With rev-vdW-DF2, we obtain for the band of the O-H stretch of OH bonded to Ru and Si (one mode per cell) at the reacting site after the step O-Ru(C5H5)* + HCOOH → O-Ru(O2CH)* + CpH (earlier: RuCp2 binds at O-H and loses Cp as CpH) on hydroxylated α-cristobalite SiO<sub>2</sub>(101) (single silanols, 4.9 OH/nm²) (A<sub>cell</sub> = 1.6 nm²) (remark: not checked against measurements; the product may have lower forms) an infrared intensity (per cell, field normal to the surface) of 30 km/mol.